* Mg4LaCu [P-62m], Ca substituting for Mg (next to 2 Cu, 2 La and 8 Mg), 1 in 24: GGA-PBEsol substitutional energy 0.53 eV
* cubic MgZrRhIn [F-43m], Hf dopant on a Zr site (HfZr), on 1 of 16 sublattice sites: GGA-PBEsol substitutional energy 0.25 eV
* monoclinic Ta<sub>7</sub>WC<sub>4</sub> [Pm], Mo dopant on a Ta site (MoTa) (site 5 of 7), on 1 of 14 sublattice sites: r²SCAN+SOC (remark: doubtful: it includes the strain energy of another functional's geometry) substitutional energy 1.00 eV
* trigonal Co<sub>2</sub>AlSi<sub>2</sub> [P-3m1], As dopant on a Si site (AsSi), on 1 of 18 sublattice sites: BEEF-vdW substitutional energy 1.05 eV
* ZrCo4Au [F-43m], Al substituting for Co, 1 in 16: r²SCAN substitutional energy -0.84 eV
* monoclinic K<sub>2</sub>MoO<sub>2</sub>S<sub>2</sub> [C2/c], Sb dopant on a S site (SbS), on 1 of 8 sublattice sites: r²SCAN+rVV10 substitutional energy 3.33 eV
* Chevrel-phase SrMo<sub>6</sub>Se<sub>8</sub>, Cl dopant on a Se site (ClSe) (3-fold site), on 1 of 16 sublattice sites: r²SCAN+SOC (remark: doubtful: it includes the strain energy of another functional's geometry) substitutional energy -0.82 eV
* B6As5Sb [Pm], Al substituting for B (site 6 of 6), 1 in 24: HSE substitutional energy 0.59 eV
* trigonal Nb<sub>8</sub>CN<sub>3</sub> [P-3m1], Cl dopant on a N site (ClN) (site 2 of 2), on 1 of 12 sublattice sites: r²SCAN (remark: doubtful) substitutional energy 4.58 eV
* CrWN2 [Cm], Cu substituting for Cr, 1 in 8: GGA-PBEsol substitutional energy 0.96 eV
* trigonal ZrNbSnS<sub>6</sub> [P3m1], Se dopant on a S site (SeS) (site 5 of 6), on 1 of 24 sublattice sites: r²SCAN+D3(BJ) substitutional energy 0.33 eV
* rhombohedral Ge<sub>3</sub>Si [R3m], As dopant on a Ge site (AsGe) (site 4 of 12), on 1 of 36 sublattice sites: GGA-PBEsol (remark: doubtful: it relaxed to a cell whose proportions differ from the given one's by over 8%) substitutional energy 0.61 eV
* beta-As<sub>2</sub>Te<sub>3</sub> [R-3m], Lu dopant on a Te site (LuTe) (3-fold site), on 1 of 21 sublattice sites: r²SCAN+D3(BJ) substitutional energy -1.75 eV
* kotulskite (PdTe) [P6<sub>3</sub>/mmc], Si dopant on a Pd site (SiPd), on 1 of 16 sublattice sites: SG4 (remark: doubtful: it includes the strain energy of another functional's geometry) substitutional energy 1.32 eV
* rhombohedral In<sub>3</sub>Se<sub>4</sub> [R-3m], Lu dopant on an In site (LuIn) (6-fold site), on 1 of 12 sublattice sites: SevenNet-l3i5 (machine-learned potential) (remark: doubtful: it includes the strain energy of another functional's geometry) substitutional energy -3.09 eV
* Sc3In2GaN6 [P-3m1], C substituting for N (next to 3 Ga and 3 In), 1 in 18: r²SCAN substitutional energy 3.17 eV